Simulation summary

| crystal | symmetry | functional | remark | total magnetic moment per atom [μB/atom] |
|---|---|---|---|---|
| Ga$_{3}$Cr$_{2}$Si | C2, No. 5 | r²SCAN | - | 0.0 |
| IrTh$_{2}$S | I4$_{1}$/amd, No. 141 | r²SCAN | - | 0.0 |
| Y2MoO5 | Immm | r²SCAN | - | 0.0 |
| Zn$_{3}$Cu$_{2}$S$_{4}$ | P6$_{3}$/mmc, No. 194 | r2SCAN+rVV10 | - | 0.0 |
| Ca$_{10}$Cs$_{5}$Br$_{2}$Cl$_{2}$F$_{21}$ | C2/m, No. 12 | r²SCAN | - | 0.0 |
| MgSc$_{4}$Si$_{2}$ | Pbcm, No. 57 | r²SCAN | the magnetic order is undecided | 0.0 |
| Si$_{5}$C$_{2}$F$_{12}$ | P$\bar{4}$3m, No. 215 | rev-vdW-DF2 | - | 0.0 |
| IrCa$_{3}$LiO$_{6}$ | R$\bar{3}$c, No. 167 | r²SCAN | - | 0.0 |
| Mo$_{2}$Se$_{5}$ | C2/m, No. 12 | r2SCAN+rVV10 | - | 0.0 |
| NaSr2AsI2 | Pmmn | r²SCAN | - | 0.0 |
| cesium borohydride | F$\bar{4}$3m, No. 216 | r²SCAN | - | 0.0 |
| MoTaO$_{4}$ | P$\bar{1}$, No. 2 | r²SCAN | - | 0.0 |